| formula | symmetry | method | remark | energy relative to the P3221 structure [meV/atom] |
|---|---|---|---|---|
| α-PbO2-type GeO<sub>2</sub> | #60 | GGA-PBE | doubtful | 39.35 |
| quartz (SiO<sub>2</sub>) | #152 | r²SCAN | - | 0.00 |